## W₂MoReTe₈ (Pm), under uniaxial strain of -1.6% in the [100] direction
PBE+D3(BJ) results
largest W–ligand distance in the first coordination shell: 2.821 angstrom
avg. transverse strain ε_T: 0.584 %

## forsterite (Mg2SiO4) (Pnma), +1.5% uniaxial strain along [100]
HSE06@PBE results
calculated direct gap E_g,dir: 6.696 eV
lab value: unstrained Mg2SiO4 (forsterite, Pnma): band gap = 8.7 eV (300 K, normal-incidence specular reflectance)